formula, method, TS O···H distance (bond cleavage) [angstrom], "ν_imag of the transition state (magnitude, slab frozen) [cm⁻¹]", transition-state net Bader charge of the adsorbate [e], ZPE(TS) − ZPE(reactant state) [eV]
CHOH_ads → HCO_ads + H_ads on silicon-terminated tetragonal WSi₂(112), rev-vdW-DF2, 1.32, 1326, -0.63, -0.18